DFT results

According to HSE06, Si on Al's site next to a vacancy of Al in wurtzite AlN in P63mc (in its lowest form at each charge) (remark: not checked against measurements) has a lowest principal value of the elastic dipole tensor for q = -1, E_F = E_VBM (positive = expansive) of -5.7 eV, a second-largest principal value of the elastic dipole tensor P_ij at q = -1 with the Fermi level at the valence band edge (positive sign for expansion) of 3.7 eV and a highest elastic dipole principal value for the defect with charge -1, Fermi level at the top of the valence band (expansion positive) of 7.8 eV.
At the HSE06 level, a nickel interstitial defect (Ni_i) in o-hafnium oxide in Pca21 (ground-state configuration along the migration path) (remark: the supercell may bias an open shell's anisotropy; not checked against measurements) shows a lowest principal value of the elastic dipole tensor for q = +2, E_F = E_VBM (positive = expansive) of 12.9 eV, a second-largest principal value of the elastic dipole tensor P_ij at q = +2 with the Fermi level at the valence band edge (positive sign for expansion) of 16.0 eV and a highest elastic dipole principal value for the defect with charge +2, Fermi level at the top of the valence band (expansion positive) of 32.3 eV.
According to PBEsol, a vacancy–carbon defect pair (V_O–C_O) in magnesium oxide (MgO) in Fm-3m (ground-state configuration along the migration path) (remark: the supercell may bias an open shell's anisotropy; not checked against measurements) has a lowest principal elastic dipole moment at charge 0 (positive sign: defect expands the lattice) of 7.4 eV, a median of the three elastic dipole tensor eigenvalues for the defect with charge 0 (positive when the crystal tends to expand) of 7.6 eV and a largest eigenvalue of the defect force-dipole tensor at charge 0 (positive when the defect expands the lattice) of 13.6 eV.
At the HSEsol level, a lithium–hafnium defect pair (Li_Zn–Hf_In) in IGZO (InGaZnO4) in P2/m (chemically ordered cations, lowest-energy relaxed structure in each charge state) (remark: not checked against measurements) shows a lowest principal elastic dipole moment at charge 0 (positive sign: defect expands the lattice) of -5.9 eV, a median of the three elastic dipole tensor eigenvalues for the defect with charge 0 (positive when the crystal tends to expand) of -4.6 eV and a largest eigenvalue of the defect force-dipole tensor at charge 0 (positive when the defect expands the lattice) of -2.0 eV.
According to r²SCAN, O on C's site next to interstitial H in 4H-SiC in P63mc (in its lowest form at each charge) (remark: not checked against measurements) has a lowest principal value of the elastic dipole tensor for q = +1, E_F = E_VBM (positive = expansive) of -3.3 eV, a second-largest principal value of the elastic dipole tensor P_ij at q = +1 with the Fermi level at the valence band edge (positive sign for expansion) of 0.4 eV and a highest elastic dipole principal value for the defect with charge +1, Fermi level at the top of the valence band (expansion positive) of 18.1 eV.
According to HSE06, a manganese interstitial defect (Mn_i) in beta-gallium oxide (ground-state configuration along the migration path) (remark: a rival form or path lies close; the supercell may bias an open shell's anisotropy; not checked against measurements) has a lowest principal value of the elastic dipole tensor for q = +3, E_F = E_VBM (positive = expansive) of 15.7 eV, a second-largest principal value of the elastic dipole tensor P_ij at q = +3 with the Fermi level at the valence band edge (positive sign for expansion) of 18.9 eV and a highest elastic dipole principal value for the defect with charge +3, Fermi level at the top of the valence band (expansion positive) of 22.3 eV.
According to PBEsol, a vacancy–manganese defect pair (V_Ta–Mn_Ta) in θ-tantalum nitride in P-6m2 (ground-state configuration along the migration path) (remark: not checked against measurements) has an algebraically smallest eigenvalue of P_ij, the elastic dipole tensor (positive if the crystal expands) of -30.4 eV, a middle principal value of the elastic dipole tensor P_ij (positive = expands the crystal) of -7.5 eV and a maximum eigenvalue of the elastic dipole tensor P_ij (positive = expansive) of -5.4 eV.
At the PBEsol level, a vacancy–titanium defect pair (V_Sn–Ti_Sn) in rutile tin dioxide in P42/mnm (ground-state configuration along the migration path) (remark: not checked against measurements) shows a lowest principal value of the elastic dipole tensor for q = -4, E_F = E_VBM (positive = expansive) of 5.1 eV, a second-largest principal value of the elastic dipole tensor P_ij at q = -4 with the Fermi level at the valence band edge (positive sign for expansion) of 7.3 eV and a highest elastic dipole principal value for the defect with charge -4, Fermi level at the top of the valence band (expansion positive) of 8.9 eV.
According to r²SCAN, a hydrogen interstitial defect (H_i) in ZB gallium arsenide (ground-state configuration along the migration path) (remark: this method missed its lab check) has a lowest principal value of the elastic dipole tensor for q = +1, E_F = E_VBM (positive = expansive) of 4.6 eV, a second-largest principal value of the elastic dipole tensor P_ij at q = +1 with the Fermi level at the valence band edge (positive sign for expansion) of 4.6 eV and a highest elastic dipole principal value for the defect with charge +1, Fermi level at the top of the valence band (expansion positive) of 8.5 eV.
According to HSE06, a zinc interstitial defect (Zn_i) in HZO (HfZrO4) in Pc (atomically ordered alloy, minimum-energy site along the migration pathway) (remark: a rival form or path lies close; not checked against measurements) has a lowest principal elastic dipole moment at charge 0 (positive sign: defect expands the lattice) of 11.6 eV, a median of the three elastic dipole tensor eigenvalues for the defect with charge 0 (positive when the crystal tends to expand) of 17.7 eV and a largest eigenvalue of the defect force-dipole tensor at charge 0 (positive when the defect expands the lattice) of 19.3 eV.
At the PBEsol level, a vacancy–tantalum defect pair (V_Mo–Ta_Mo) in body-centered cubic molybdenum (ground-state configuration along the migration path) (remark: a rival form or path lies close; this method missed its lab check) shows an algebraically smallest eigenvalue of P_ij, the elastic dipole tensor (positive if the crystal expands) of -6.7 eV, a middle principal value of the elastic dipole tensor P_ij (positive = expands the crystal) of -6.7 eV and a maximum eigenvalue of the elastic dipole tensor P_ij (positive = expansive) of -6.4 eV.
At the RPBE level, aluminum-site ruthenium (Ru_Al) in theta-copper dialuminide (remark: not checked against measurements) shows an algebraically smallest eigenvalue of P_ij, the elastic dipole tensor (positive if the crystal expands) of -8.3 eV, a middle principal value of the elastic dipole tensor P_ij (positive = expands the crystal) of -1.5 eV and a maximum eigenvalue of the elastic dipole tensor P_ij (positive = expansive) of -0.7 eV.
At the r²SCAN level, a fluorine–boron defect pair (F_i–B_Ga) in hexagonal gallium nitride (lowest-energy configuration for each charge state) (remark: not checked against measurements) shows a lowest principal elastic dipole moment at charge 0 (positive sign: defect expands the lattice) of -9.2 eV, a median of the three elastic dipole tensor eigenvalues for the defect with charge 0 (positive when the crystal tends to expand) of -6.3 eV and a largest eigenvalue of the defect force-dipole tensor at charge 0 (positive when the defect expands the lattice) of 18.6 eV.
At the DD-r²SCAN level, interstitial H next to interstitial N in diamond cubic Si in Fd-3m (in its lowest form at each charge) shows a lowest principal elastic dipole moment at charge 0 (positive sign: defect expands the lattice) of 2.7 eV, a median of the three elastic dipole tensor eigenvalues for the defect with charge 0 (positive when the crystal tends to expand) of 3.0 eV and a largest eigenvalue of the defect force-dipole tensor at charge 0 (positive when the defect expands the lattice) of 20.1 eV.
At the HSEsol level, Fe on Si's site in alpha-quartz SiO2 in P3221 (in its lowest form at each charge) (remark: the supercell may bias an open shell's anisotropy; not checked against measurements) shows a lowest principal value of the elastic dipole tensor for q = +1, E_F = E_VBM (positive = expansive) of -1.8 eV, a second-largest principal value of the elastic dipole tensor P_ij at q = +1 with the Fermi level at the valence band edge (positive sign for expansion) of -1.2 eV and a highest elastic dipole principal value for the defect with charge +1, Fermi level at the top of the valence band (expansion positive) of -0.2 eV.
At the r²SCAN level, Ge on Al's site next to interstitial H in α-Al2O3 in R-3c (in its lowest form at each charge) (remark: the supercell may bias an open shell's anisotropy; not checked against measurements) shows a lowest principal value of the elastic dipole tensor for q = -1, E_F = E_VBM (positive = expansive) of 9.2 eV, a second-largest principal value of the elastic dipole tensor P_ij at q = -1 with the Fermi level at the valence band edge (positive sign for expansion) of 25.6 eV and a highest elastic dipole principal value for the defect with charge -1, Fermi level at the top of the valence band (expansion positive) of 25.6 eV.